DFT results

Formula & Case & Method & Remark & Result \\
\hline
isolated slab with 6 metal-atom layers built from bulk P21/c ZrO2 in the (010) orientation & bare slab subjected to a biaxial strain of -3% & one-shot HSE06 on r2SCAN+rVV10 orbitals and geometries & not checked against measurements; the k-mesh can miss a band edge & E_vac − E_VBM averaged over both surfaces 9.07 eV; mean electron affinity of the two faces 3.90 eV; theoretical band-gap energy (counting any surface states) 5.17 eV \\
unsupported (101) nanosheet comprising 12 cationic layers of orthorhombic Pca21-Hf0.5Zr0.5O2 & clean slab, c as the polar axis, Hf layers alternating with Zr layers & one-shot HSE06 on r2SCAN+rVV10 orbitals and geometries & not checked against measurements; it may have no barrier to the lower form; only metastable; the k-mesh can miss a band edge & ionization energy I at the face with positive polarization charge 4.13 eV; IP (P⁻ surface) 7.48 eV; depth of the conduction band minimum below the vacuum level of the positive polar face 1.45 eV; electron affinity (EA) on the face with negative polarisation charge 4.80 eV; theoretical band-gap energy (counting any surface states) 2.68 eV \\
isolated slab with 6 metal-atom layers built from bulk P21/c HfO2 in the (010) orientation & 3 H2O(ads) per side per cell, cell area 26 Å² & one-shot HSE06 on r2SCAN+rVV10 orbitals and geometries & this method missed its lab check; some molecules are loosely bound and turn easily; sensitive to the arrangement of H; the k-mesh can miss a band edge & E_vac − E_VBM(bulk) averaged over both surfaces 6.45 eV \\